First-principles data

InGaZnO4 quenched into the amorphous state at 3 K ps⁻¹, O atom (bonded to 2 In, 1 Ga and 1 Zn; 3.18 Å from the defect) at an O vacancy (charge +2; the missing O was bonded to 1 In, 1 Ga and 1 Zn; nearest metals Zn at 2.3 Å, Zn at 2.8 Å, Ga at 3.0 Å, Ga at 3.0 Å and In at 3.2 Å) / r²SCAN (remark: such values missed their lab check; a learned potential made the glass) / ¹⁷O NMR quadrupolar coupling parameter C_Q: -2.40 MHz / quadrupole asymmetry parameter η: 0.59
amorphous In-Ga oxide (In:Ga = 1:5), O atom (bonded to 1 In and 2 Ga at 1.83 to 2.12 Å), defect-free, quenched sample 1 / r2SCAN with semicore states (remark: such values missed their lab check; a learned potential made the glass) / ¹⁷O NMR quadrupolar coupling parameter C_Q: 5.46 MHz
a-InGaZnO (In:Ga:Zn = 3:1:2), O atom (bonded to 2 In and 2 Zn; to 1 In and 2 Zn without the defect; 3.00 Å from the defect) at interstitial H (charge -1; as H on metal; nearest metals Ga at 1.6 Å, Zn at 2.1 Å, In at 3.1 Å, Zn at 3.2 Å and In at 3.3 Å) / r²SCAN (remark: such values missed their lab check; a learned potential made the glass; usually not the lowest form at this charge; includes a lasting rearrangement of the glass) / ¹⁷O NMR quadrupolar coupling parameter C_Q: 1.51 MHz / quadrupole asymmetry parameter η: 0.31
In2O3 in the amorphous phase, O atom (bonded to 5 In; to 4 In without the defect; 3.66 Å from the defect) at interstitial H (charge +1; as a hydroxyl; nearest metals In at 2.5 Å, In at 2.6 Å, In at 2.7 Å, In at 2.7 Å and In at 2.7 Å) / LAK on r2SCAN geometries (remark: such values missed their lab check; a learned potential made the glass) / ¹⁷O NMR quadrupolar coupling parameter C_Q: -1.51 MHz
a-InGaZnO (In:Ga:Zn = 1:3:2), O atom (bonded to 1 In, 1 Ga and 1 Zn; 3.09 Å from the defect) at an O vacancy holding two H (charge +2; as one H on metal and a hydroxyl; the missing O was bonded to 2 In and 1 Ga; nearest metals Ga at 1.9 Å, In at 2.1 Å, In at 2.2 Å, Ga at 3.2 Å and Ga at 3.2 Å) / LAK on r2SCAN geometries (remark: such values missed their lab check; a learned potential made the glass) / ¹⁷O NMR quadrupolar coupling parameter C_Q: 4.27 MHz
amorphous In-Ga-Zn oxide (In:Ga:Zn = 10:1:1), O atom (bonded to 2 In and 1 Zn; 2.89 Å from the defect) at an O vacancy (charge 0; the missing O was bonded to 3 In; nearest metals In at 1.5 Å, In at 1.9 Å, In at 2.6 Å, In at 3.0 Å and In at 3.5 Å) / r²SCAN (remark: such values missed their lab check; a learned potential made the glass) / ¹⁷O NMR quadrupolar coupling parameter C_Q: 5.50 MHz / quadrupole asymmetry parameter η: 0.47
amorphous In-Ga mixed oxide with a molar In-to-Ga ratio of 1:1, O atom (bonded to 4 In; 3.27 Å from the defect) at interstitial H (charge +1; as a hydroxyl; nearest metals In at 2.7 Å, Ga at 2.7 Å, In at 2.7 Å, Ga at 2.8 Å and In at 2.9 Å) / r²SCAN (remark: such values missed their lab check; a learned potential made the glass; includes a lasting rearrangement of the glass) / ¹⁷O NMR quadrupolar coupling parameter C_Q: 2.47 MHz / quadrupole asymmetry parameter η: 0.76
a-InGaZnO (In:Ga:Zn = 2:1:1), O atom (bonded to 1 In, 1 Ga and 1 Zn at 1.83 to 2.14 Å), pristine structure from quench run 5 / LAK on r2SCAN geometries (remark: such values missed their lab check; a learned potential made the glass) / ¹⁷O NMR quadrupolar coupling parameter C_Q: 6.11 MHz